Relaxed structures from a DFT study of a free-standing (001) film of 3 cation layers cut from α-PbO2-type (Pbcn) SnO2; indexed on a 4.7 × 5.7 × 5.2 Å cell, bare

They can include metastable forms, forms that only their symmetry keeps from distorting, and reference structures, such as a clean host or a free molecule. Many lattices were held, and may come from another functional. Learned potentials proposed many of the starting structures, and made any amorphous part.

A film (12 O and 6 Sn atoms), relaxed in r2SCAN+rVV10:
18
Lattice="4.7244 0 0 0 5.7302 0 0 0 21" pbc="T T F"
O 3.781 2.502 6.977
O 3.273 5.368 6.977
Sn 4.518 0.921 7.886
Sn 2.536 3.786 7.886
O 1.391 2.135 8.625
O 0.938 5 8.625
O 3.612 0.593 9.69
O 3.442 3.458 9.69
Sn 2.346 1.914 10.5
Sn 4.708 4.779 10.5
O 1.079 0.594 11.31
O 1.25 3.459 11.31
O 3.301 2.135 12.375
O 3.754 5.001 12.375
Sn 0.174 0.922 13.114
Sn 2.156 3.786 13.114
O 0.911 2.503 14.023
O 1.419 5.368 14.023
